Task: estimate the DFT (PBEsol) result for a neutral Al-on-Sb antisite (site 7 of 8) in In3Ga4AlSb8 in Cm (48-atom cell, from the pure elements).
Answer: ΔEf 1.65 eV

Q: What does DFT (r2SCAN) give for a (010) slab of Y2Ni2Sn (approx. thickness 11 Å, Pt instead of the outermost Ni)?
A: The density of states within about 0.2 eV of the Fermi energy is 0.600 states/eV per atom.

Task: estimate the DFT (r2SCAN) result for Hf(Ti) in CaTiSb2 in R-3m, No. 166 (25% Hf substitution).
Answer: unit-cell edge length a 4.126 Å, c 21.79 Å, avg. dopant–NN distance (6 neighbors) 2.897 Å and relative change in mean atomic volume 1.698 %

Q: What does r2SCAN+rVV10 give for Mg4GaSn5 in P4/mmm?
A: The density of states within about 0.2 eV of the Fermi energy is 0.405 states/eV per atom.

Q: What does DFT (r2SCAN) give for H(O) (site 3 of 3) in strontium orthostannate in P4_2/ncm, No. 138 (on 1 of 16 sublattice sites)?
A: The unit-cell edge length a is 5.844 Å, the c is 12.52 Å, the d_avg (doped site to nearest atom) is 2.361 Å and the relative change in mean atomic volume is 2.612 %.

Q: What does DFT (r2SCAN) give for Sc3RhAl3Si2 in P-62m?
A: The unit-cell edge length a is 6.592 Å and the c is 4.057 Å.

Task: estimate the vdW-DF-C09 result for Sb(Se) in Ag3TeSe3Br in R3m, No. 160 (on 1 of 12 sublattice sites).
Answer: total spin magnetic moment of the cell 1 μB and max. atomic spin moment ms 0.512 μB

Task: estimate the MS2 result for the (010) surface of MgCdZnS3 in Imm2 (7.9 Å film) (remark: doubtful: it includes the strain energy of another functional's geometry).
Answer: surface energy per unit area 0.51 J m⁻²

Q: What does MS1 give for the (001) surface of Mg2GeSi2O8 in C2/m (7.6 Å film) (remark: doubtful: it includes the strain energy of another functional's geometry)?
A: The surface energy per unit area is 1.49 J m⁻².

Task: estimate the DFT (PBEsol) result for Si(P) in BaYP2O8 in P-3m1, No. 164 (on 1 of 6 sublattice sites).
Answer: density of states within about 0.4 eV of the Fermi energy 0.768 states/eV per atom

Task: estimate the DFT (PBEsol) result for C(N) (site 1 of 6) in Sc4InAlN6 in Pmm2, No. 25 (on 1 of 24 sublattice sites).
Answer: ΔE_sub 3.83 eV

Task: estimate the DFT (LDA) result for a CaMgPt2Al2(10-10) slab in P-3m1, No. 164 (15.2-Å-thick slab).
Answer: vacuum work function 4.43 eV